Ge<sub>2</sub>Pt<sub>7</sub>Zn (I4/mmm, no. 139) | r²SCAN | atomic volume 16 Å³ per atom
NiO<sub>8</sub>Pb<sub>2</sub>Pu (Cmmm, no. 65) | r2SCAN+U | atomic volume 13 Å³ per atom
Ag<sub>8</sub>Ge (I4/mmm, no. 139) | r²SCAN | atomic volume 17 Å³ per atom
Cl<sub>5</sub>Rb<sub>2</sub>V (Fmm2, no. 42) | r2SCAN+U+rVV10 | atomic volume 31 Å³ per atom
Ho<sub>2</sub>Re<sub>3</sub>Si<sub>5</sub> (P4/mnc, no. 128) | r²SCAN | atomic volume 16 Å³ per atom
Ge<sub>2</sub>RhTi<sub>2</sub> (C2/m, no. 12) | r²SCAN | atomic volume 16 Å³ per atom
BaCrGd<sub>2</sub>O<sub>5</sub> (Immm, no. 71) | r2SCAN+U | atomic volume 14 Å³ per atom
AgAsSe<sub>3</sub>Sn (P2<sub>1</sub>/m, no. 11) | r2SCAN+rVV10 | atomic volume 24 Å³ per atom
NTaTi<sub>3</sub> (C2/m, no. 12) | r²SCAN | atomic volume 15 Å³ per atom
BaScZn<sub>4</sub> (P6/mmm, no. 191) | r²SCAN | atomic volume 22 Å³ per atom
AlCa<sub>2</sub>MnS<sub>5</sub> (Cmc2<sub>1</sub>, no. 36) | r²SCAN | atomic volume 21 Å³ per atom
Ag<sub>4</sub>InMg<sub>2</sub> (P1, no. 1) | r²SCAN | atomic volume 20 Å³ per atom
RbCe2SbS8 (Cm) | r2SCAN+rVV10 | atomic volume 26 Å³ per atom
Cu<sub>2</sub>InPt<sub>3</sub> (Cmmm, no. 65) | r²SCAN | atomic volume 15 Å³ per atom
RbZnPuF6 (Imma) | r²SCAN | atomic volume 16 Å³ per atom
Br<sub>4</sub>PbSn (P2/m, no. 10) | r2SCAN+rVV10 | atomic volume 34 Å³ per atom
Ba<sub>2</sub>Cu (Pnma, no. 62) | r2SCAN+rVV10 | atomic volume 44 Å³ per atom
Sr2NiIrO6 (Fm-3m) | r2SCAN+U | atomic volume 12 Å³ per atom
Al<sub>6</sub>Au<sub>12</sub>Cu (R-3, no. 148) | r²SCAN | atomic volume 17 Å³ per atom
Nb<sub>6</sub>RhW (I4/mmm, no. 139) | r²SCAN | atomic volume 17 Å³ per atom
Ag<sub>7</sub>Au<sub>4</sub>Sb (C2/m, no. 12) | r²SCAN | atomic volume 18 Å³ per atom
Cl<sub>4</sub>INi (C2/c, no. 15) | r2SCAN+U+rVV10 | atomic volume 26 Å³ per atom
Co<sub>5</sub>Ni<sub>5</sub>Pt<sub>2</sub> (C2/m, no. 12) | r²SCAN | atomic volume 12 Å³ per atom
Li<sub>2</sub>O<sub>15</sub>U<sub>3</sub>V<sub>2</sub> (I4<sub>1</sub>/amd, no. 141) | r²SCAN | atomic volume 15 Å³ per atom